Simulation summary

crystal, space group, case, method, remark, result
amorphous HfO2 with 6.7 OH per 100 Å² of surface, -, "reaction [C6H6N]* + Ru(tmm)(CO)3 → [C6H6N]Ru(tmm)(CO)2* + CO (Ru(tmm)(CO)3 = tricarbonyl(trimethylenemethane)ruthenium) at a full inhibitor layer of aniline (bound by aniline + OH* → C6H6N* + H2O; 4.2 per nm²), less one molecule per cell,, in-plane cell area 1.19 nm²", optB88-vdW//r2SCAN+rVV10, "not checked against measurements; from a constrained structure, not a true saddle; one patch of a glass that a learned potential made", transition-state energy relative to the separated reactants 1.65 eV; activation energy from the adsorbed state 2.35 eV
polar orthorhombic (Pca21) Hf0.5Zr0.5O2 with La on 6.25% of the cation sites and compensating vacancies on 1.56% of the O sites, -, "(001) film at -2% biaxial strain, one quasi-random Hf15Zr15La2O63 cell, uniform polarization reversal with oxygen crossing the cation planes, through Pbcm", LDA, the same calculation in r2SCAN+rVV10 missed its lab check; real films switch at far lower fields, "intrinsic E_c from the steepest slope of the path (forward) 19.0 MV/cm; ideal coercive field from the steepest point of the switching energy profile, backward 17.3 MV/cm"
gas-phase dissociation SeCl(NMe2)⁺ → Se(NMe2)⁺ + Cl, -, -, ωB97M-V//ωB97X-D3(BJ), not checked against measurements, dissociation energy at 0 K 2.16 eV
amorphous indium zinc oxide (In:Zn = 1:3 in atomic ratio) with interstitial oxygen, -, "charge -2, as an oxide ion, with O bonded to Zn at 1.95 Å, Zn at 2.00 Å, Zn at 2.13 Å, In at 2.19 Å", r2SCAN, a learned potential made the glass, highest harmonic vibrational frequency of the defect atoms (host fixed) 477 cm⁻¹; q_Bader of that O -1.28 e
amorphous In-Ga-Zn oxide (In:Ga:Zn = 1:1:4), -, "O atom (bonded to 1 In, 1 Ga and 2 Zn; 3.66 Å from the defect) at interstitial H (charge -1; as a hydroxyl; nearest metals Zn at 2.4 Å, Zn at 2.5 Å, Ga at 2.5 Å, Ga at 2.8 Å and In at 3.2 Å)", HSE06 on r2SCAN geometries, "such values missed their lab check; a learned potential made the glass; it may ionize in a larger cell; metals trap two of the electrons, and in HSE06 such forms are almost never as stable as charge +1; includes a lasting rearrangement of the glass; the sign means little, as η is near 1", C_Q(¹⁷O) 2.69 MHz
InGaZnO4, P2/m, "vacancy of Zn next to a vacancy of Zn, Ga and Zn ordered in rows, charge -1, spin 1/2, about C1 symmetry, nucleus: In with 6 O at 2.08 to 2.27 Å, 2.27 Å from the atom with the most spin", DD-PBE0 on HSE06 geometries, the isotropic part lacks core polarization, A_iso(¹¹⁵In) -46.2 MHz; anisotropic ¹¹⁵In hyperfine interaction constant b (A∥ = a + 2b) 2.30 MHz
the gas-phase dissociative electron attachment e⁻ + Si(vinyl)3 → Si(vinyl)2 + C2H3⁻, -, -, CCSD(T)//ωB97X-D3(BJ), not checked against measurements, reaction threshold energy from thermochemistry at 0 K 2.27 eV
Si–H bond scission by HF(aq) in the Si(GeH3)2(OH)–H cluster model of SiGe, -, "explicit solvation by 3 further H2O, 1 mol dm⁻³ etchant, by an associative mechanism", ωB97M-V/SMD//B3LYP-D4, this method missed its lab check, "Gibbs energy change ΔG for forming the prereaction complex from the separated reactants at 25 °C 16.0 kJ/mol; ΔG‡(TS1) relative to separated reactants (Si–F formation + 2 H transfers, 25 °C) 55.8 kJ/mol; Gibbs free energy change for forming the intermediate adduct from the separated reactants at 25 °C 54.8 kJ/mol; relative Gibbs energy of TS2 (Si-H cleavage and H transfer, 25 °C, separated reactants = 0) 69.7 kJ/mol; free energy of the product complex with respect to the isolated reactants at 25 °C -72.5 kJ/mol"